With PET-OMAD-S (machine-learned potential), we obtain for Al2CS (R3m, rhombohedral) an energy of formation of -0.5 eV/atom.
Calculations on intermetallic MnNiAgGa (P4mm, tetragonal) with GGA-PBE yield an energy of formation of 0.0 eV/atom.